InGeSe$_{3}$ [R$\bar{3}$, #148], temperature: 300 by r2SCAN+rVV10 → phonon thermal conductivity κ$_{ph}$ in the direction where it is highest, from the Boltzmann equation with r2SCAN at 300 K 4.65 W/(m·K), isotropic average of the lattice thermal conductivity tensor at 300 K without isotopic disorder (phonon Boltzmann equation, r2SCAN meta-GGA) 3.54 W/(m·K), four-phonon scattering rate of heat-carrying phonons normalized to their total rate at 300 K (Boltzmann equation, r2SCAN functional) 6.2 %, phonon MFP at 50% of cumulative κ$_{L}$ at 300 K from the Boltzmann transport equation with r2SCAN 48.4 nm, κ$_{lat}$ along the a axis at 300 K from the phonon Boltzmann equation in r2SCAN 4.65 W/(m·K), BTE-calculated b-direction phonon thermal conductivity κ$_{ph}$ at 300 K in r2SCAN 4.65 W/(m·K)
ordered Hg$_{0.5}$Zn$_{0.5}$S [R3m, #160] by r2SCAN+rVV10 → phonon thermal conductivity κ$_{ph}$ in the direction where it is highest, from the Boltzmann equation with r2SCAN at 300 K 1.82 W/(m·K)
MgCdTeS [R3m] by r2SCAN+rVV10 → phonon thermal conductivity κ$_{ph}$ in the direction where it is highest, from the Boltzmann equation with r2SCAN at 300 K 7.84 W/(m·K)
ordered MgSe$_{0.8}$S$_{0.2}$ [Immm, #71] by r2SCAN → phonon thermal conductivity κ$_{ph}$ in the direction where it is highest, from the Boltzmann equation with r2SCAN at 300 K 6.43 W/(m·K)